DFT results

Calculations on an O atom (neighbours Ga at 1.85 Å (which has 4 O), Zn at 1.89 Å (4 O), In at 2.16 Å (4 O); 2.81 Å from the defect) at an O vacancy (charge +1; the missing O was bonded to 2 In and 2 Zn; nearest metals In at 2.0 Å, Zn at 2.1 Å, Zn at 2.3 Å, In at 2.8 Å and Zn at 3.2 Å) in amorphous In-Ga-Zn oxide (In:Ga:Zn = 1:3:2) with HSE06 on r2SCAN geometries (remark: not checked against measurements; a learned potential made the glass; this form is never the stable one in HSE06) yield a Fermi contact coupling A_iso of ¹⁷O of -113 MHz, a smallest-magnitude principal value of the ¹⁷O hyperfine tensor of -101 MHz, a ¹⁷O hyperfine principal value (intermediate in magnitude) of -102 MHz and a principal ¹⁷O hyperfine coupling constant of largest magnitude of -136 MHz.
Calculations on an O atom (neighbours Ga at 2.07 Å (which has 5 O), In at 2.16 Å (6 O), In at 2.16 Å (6 O), In at 2.19 Å (4 O); 2.85 Å from the defect) at an O vacancy (charge +1; the missing O was bonded to 1 In and 2 Zn; nearest metals Zn at 1.7 Å, In at 1.9 Å, Zn at 2.3 Å, In at 3.3 Å and Zn at 3.3 Å) in melt-quenched amorphous InGaZnO₄ (quench rate 270 K/ps) with r²SCAN (remark: not checked against measurements; a learned potential made the glass; it may ionize in a larger cell; this form is never the stable one in HSE06) yield a Fermi contact coupling A_iso of ¹⁷O of -58.9 MHz, a smallest-magnitude principal value of the ¹⁷O hyperfine tensor of -50.5 MHz, a ¹⁷O hyperfine principal value (intermediate in magnitude) of -50.7 MHz and a principal ¹⁷O hyperfine coupling constant of largest magnitude of -75.6 MHz.
Calculations on an O atom (neighbours Ga at 1.82 Å (which has 3 O), Ga at 1.92 Å (4 O), In at 2.11 Å (6 O); 3.21 Å from the defect) at an O vacancy (charge +1; the missing O was bonded to 3 Ga; nearest metals Ga at 2.0 Å, Ga at 2.1 Å, Ga at 2.4 Å, Ga at 2.8 Å and Ga at 3.3 Å) in amorphous indium gallium oxide with an atomic In:Ga ratio of 1:2 with LAK on r2SCAN geometries (remark: not checked against measurements; a learned potential made the glass; this form is never the stable one in HSE06) yield a Fermi contact coupling A_iso of ¹⁷O of -30.0 MHz, a smallest-magnitude principal value of the ¹⁷O hyperfine tensor of -21.3 MHz, a ¹⁷O hyperfine principal value (intermediate in magnitude) of -21.7 MHz and a principal ¹⁷O hyperfine coupling constant of largest magnitude of -47.1 MHz.
With r²SCAN, we obtain for an O atom (neighbours Zn at 1.97 Å (which has 4 O), In at 2.15 Å (6 O), In at 2.17 Å (6 O); H at 2.26 Å; 2.26 Å from the defect) at interstitial H (charge 0; as H on metal; nearest metals Zn at 1.7 Å, In at 2.5 Å, Zn at 3.1 Å, In at 3.1 Å and In at 3.3 Å) in a-In–Ga–Zn–O with cation ratio In:Ga:Zn = 5:1:6 (remark: a learned potential made the glass; the structure isn't a minimum in HSE06; this form is never the stable one in HSE06) a Fermi contact coupling A_iso of ¹⁷O of -52.0 MHz, a smallest-magnitude principal value of the ¹⁷O hyperfine tensor of -12.0 MHz, a ¹⁷O hyperfine principal value (intermediate in magnitude) of -13.0 MHz and a principal ¹⁷O hyperfine coupling constant of largest magnitude of -129 MHz.
With r²SCAN, we obtain for an O atom (neighbours Zn at 1.90 Å (which has 4 O), Zn at 1.95 Å (4 O), In at 2.08 Å (4 O); 2.97 Å from the defect) at an O vacancy (charge +1; the missing O was bonded to 1 In and 2 Zn; nearest metals Zn at 1.9 Å, In at 2.0 Å, Zn at 2.9 Å, Zn at 3.3 Å and Zn at 3.4 Å) in amorphous indium zinc oxide with an atomic In:Zn ratio of 1:2 (remark: not checked against measurements; a learned potential made the glass; it may ionize in a larger cell; this form is never the stable one in HSE06) a Fermi contact coupling A_iso of ¹⁷O of -104 MHz, a smallest-magnitude principal value of the ¹⁷O hyperfine tensor of -89.0 MHz, a ¹⁷O hyperfine principal value (intermediate in magnitude) of -89.0 MHz and a principal ¹⁷O hyperfine coupling constant of largest magnitude of -134 MHz.
With r²SCAN, we obtain for an O atom (neighbours Ga at 1.89 Å (which has 3 O), Zn at 1.95 Å (4 O), Zn at 1.98 Å (3 O), Zn at 2.24 Å (5 O); 2.9 Å from the defect) at an O vacancy (charge +1; the missing O was bonded to 2 Ga and 2 Zn; nearest metals Ga at 1.8 Å, Zn at 2.2 Å, Zn at 2.4 Å, Ga at 3.0 Å and Zn at 3.1 Å) in a-In–Ga–Zn–O with cation ratio In:Ga:Zn = 1:3:6 (remark: not checked against measurements; a learned potential made the glass; it may ionize in a larger cell; this form is never the stable one in HSE06) a Fermi contact coupling A_iso of ¹⁷O of -86.0 MHz, a smallest-magnitude principal value of the ¹⁷O hyperfine tensor of -73.0 MHz, a ¹⁷O hyperfine principal value (intermediate in magnitude) of -73.0 MHz and a principal ¹⁷O hyperfine coupling constant of largest magnitude of -112 MHz.
With LAK on r2SCAN geometries, we obtain for an O atom (neighbours Ga at 1.92 Å (which has 3 O), In at 2.16 Å (5 O), Zn at 2.19 Å (5 O), In at 2.32 Å (6 O); 3.04 Å from the defect) at an O vacancy holding one H (charge 0; as H on metal; the missing O was bonded to 2 In, 1 Ga and 1 Zn; nearest metals Ga at 1.9 Å, In at 2.4 Å, Zn at 2.5 Å, In at 2.6 Å and In at 3.6 Å) in a-In–Ga–Zn–O with cation ratio In:Ga:Zn = 3:2:1 (remark: not checked against measurements; a learned potential made the glass; it may ionize in a larger cell; this form is never the stable one in HSE06) a Fermi contact coupling A_iso of ¹⁷O of -41.2 MHz, a smallest-magnitude principal value of the ¹⁷O hyperfine tensor of -33.0 MHz, a ¹⁷O hyperfine principal value (intermediate in magnitude) of -33.5 MHz and a principal ¹⁷O hyperfine coupling constant of largest magnitude of -57.0 MHz.
With HSE06 on r2SCAN geometries, we obtain for an O atom (neighbours Ga at 1.88 Å (which has 4 O), Ga at 1.93 Å (5 O), Zn at 1.97 Å (3 O); 3.16 Å from the defect) at an O vacancy (charge +1; the missing O was bonded to 4 Zn; nearest metals Zn at 1.7 Å, Zn at 1.7 Å, Zn at 2.2 Å, Zn at 3.2 Å and Zn at 3.3 Å) in amorphous gallium zinc oxide with an atomic Ga:Zn ratio of 1:2 (remark: not checked against measurements; a learned potential made the glass; the structure isn't a minimum in HSE06; this form is never the stable one in HSE06) a Fermi contact coupling A_iso of ¹⁷O of -43.5 MHz, a smallest-magnitude principal value of the ¹⁷O hyperfine tensor of -35.9 MHz, a ¹⁷O hyperfine principal value (intermediate in magnitude) of -36.4 MHz and a principal ¹⁷O hyperfine coupling constant of largest magnitude of -58.2 MHz.
With LAK on r2SCAN geometries, we obtain for an O atom (neighbours Ga at 1.87 Å (which has 4 O), Ga at 1.87 Å (4 O), Ga at 1.89 Å (4 O); 2.83 Å from the defect) at an O vacancy holding one H (charge 0; as H on metal; the missing O was bonded to 3 Ga; nearest metals Ga at 1.7 Å, Ga at 1.8 Å, Ga at 2.0 Å, Ga at 3.2 Å and Ga at 3.5 Å) in amorphous gallium zinc oxide with an atomic Ga:Zn ratio of 5:1 (remark: not checked against measurements; a learned potential made the glass; this form is never the stable one in HSE06) a Fermi contact coupling A_iso of ¹⁷O of -74.4 MHz, a smallest-magnitude principal value of the ¹⁷O hyperfine tensor of -66.4 MHz, a ¹⁷O hyperfine principal value (intermediate in magnitude) of -66.7 MHz and a principal ¹⁷O hyperfine coupling constant of largest magnitude of -90.1 MHz.
Calculations on an O atom (neighbours Zn at 1.95 Å (which has 4 O), Zn at 1.96 Å (4 O), Zn at 2.04 Å (5 O), In at 2.32 Å (5 O); 3.3 Å from the defect) at an O vacancy (charge +1; the missing O was bonded to 2 In, 1 Ga and 1 Zn; nearest metals In at 2.1 Å, Zn at 2.3 Å, In at 2.6 Å, In at 3.2 Å and Ga at 3.2 Å) in a-In–Ga–Zn–O with cation ratio In:Ga:Zn = 5:1:3 with r²SCAN (remark: not checked against measurements; a learned potential made the glass; it may ionize in a larger cell; this form is never the stable one in HSE06) yield a Fermi contact coupling A_iso of ¹⁷O of -68.0 MHz, a smallest-magnitude principal value of the ¹⁷O hyperfine tensor of -55.2 MHz, a ¹⁷O hyperfine principal value (intermediate in magnitude) of -55.4 MHz and a principal ¹⁷O hyperfine coupling constant of largest magnitude of -93.4 MHz.
With HSE06 on r2SCAN geometries, we obtain for an O atom (neighbours Ga at 1.87 Å (which has 3 O), Zn at 1.95 Å (4 O), Zn at 2.07 Å (4 O), In at 2.31 Å (6 O); 3.16 Å from the defect) at an O vacancy (charge +1; the missing O was bonded to 1 Ga and 2 Zn; nearest metals Ga at 1.8 Å, Zn at 2.0 Å, Zn at 2.4 Å, Zn at 3.5 Å and Zn at 3.7 Å) in a-In–Ga–Zn–O with cation ratio In:Ga:Zn = 1:1:2 (remark: not checked against measurements; a learned potential made the glass; this form is never the stable one in HSE06) a Fermi contact coupling A_iso of ¹⁷O of -43.4 MHz, a smallest-magnitude principal value of the ¹⁷O hyperfine tensor of -33.0 MHz, a ¹⁷O hyperfine principal value (intermediate in magnitude) of -33.4 MHz and a principal ¹⁷O hyperfine coupling constant of largest magnitude of -63.9 MHz.
Calculations on an O atom (neighbours Zn at 1.94 Å (which has 4 O), Zn at 1.98 Å (4 O), Zn at 2.08 Å (4 O), In at 2.13 Å (3 O); 4.25 Å from the defect) at an O vacancy holding one H (charge 0; as H on metal; the missing O was bonded to 2 In and 2 Zn; nearest metals Zn at 2.0 Å, In at 2.1 Å, In at 2.4 Å, Zn at 3.0 Å and Zn at 3.1 Å) in amorphous indium zinc oxide with an atomic In:Zn ratio of 1:3 with HSE06 on r2SCAN geometries (remark: not checked against measurements; a learned potential made the glass; this form is never the stable one in HSE06) yield a Fermi contact coupling A_iso of ¹⁷O of -39.4 MHz, a smallest-magnitude principal value of the ¹⁷O hyperfine tensor of -27.0 MHz, a ¹⁷O hyperfine principal value (intermediate in magnitude) of -27.4 MHz and a principal ¹⁷O hyperfine coupling constant of largest magnitude of -63.8 MHz.